Calculated properties

Q: What does r2SCAN+rVV10 give for RhCs2OCl5 [Cmcm, No. 63]?
A: The K/G is 2.07, the longitudinal sound velocity is 2.88 km s⁻¹, the transverse sound velocity is 1.56 km s⁻¹, the Debye sound velocity v_D is 1.74 km s⁻¹, the Debye characteristic temperature is 172 K and the minimal lattice thermal conductivity (k_min) is 0.37 W/m·K.

Q: What does r²SCAN give for Au5MgCa4 [P4/mmm, No. 123] (remark: metallic, and in good metals electrons carry most of the heat)?
A: The K/G is 2.74, the longitudinal sound velocity is 3.22 km s⁻¹, the transverse sound velocity is 1.59 km s⁻¹, the Debye sound velocity v_D is 1.79 km s⁻¹, the Debye characteristic temperature is 189 K and the minimal lattice thermal conductivity (k_min) is 0.45 W/m·K.

Task: estimate the r2SCAN+rVV10 result for BaGdCuSe3 [Cmcm].
Answer: K/G 1.90, longitudinal sound velocity 3.72 km s⁻¹, transverse sound velocity 2.07 km s⁻¹, Debye sound velocity v_D 2.31 km s⁻¹, Debye characteristic temperature 232 K and minimal lattice thermal conductivity (k_min) 0.50 W/m·K

Q: What does r²SCAN give for ZnZr6O [P-1, No. 2] (remark: metallic, and in good metals electrons carry most of the heat)?
A: The K/G is 2.15, the longitudinal sound velocity is 5.21 km s⁻¹, the transverse sound velocity is 2.79 km s⁻¹, the Debye sound velocity v_D is 3.12 km s⁻¹, the Debye characteristic temperature is 344 K and the minimal lattice thermal conductivity (k_min) is 0.83 W/m·K.